First-principles data

DFT-r2SCAN run on AlP (F-43m), interstitial F at the P core of the 30° Shockley partial, Burgers vector 1/6⟨112⟩, line along ⟨110⟩, glide plane (111), core structure: glide set, with its core atoms paired along the line, one defect per 15.5 Å of line finished: nearest-neighbour distance of F in the bulk, charge state -1 = 2.00 Å, Lowdin charge of F, bulk defect in charge state -1 = -0.49 e
DFT-r2SCAN run on cubic silicon (Si) (Fd-3m, cubic), interstitial F at the Frank partial of vacancy type, Burgers vector 1/3⟨111⟩, line along ⟨110⟩, fault plane (111), core structure: 5/7 ring, with every atom fourfold, one defect per 15.4 Å of line finished: d_NN(F) at the dislocation core, q = +1 = 1.82 Å, Löwdin charge on F at the dislocation core in charge state +1 = -0.42 e, distance from the dislocation core center to the most stable site, q = +1 = 2.8 Å, percentage excess in Voronoi volume, in the pristine core, at its preferred site in charge state +1 = 4.2 %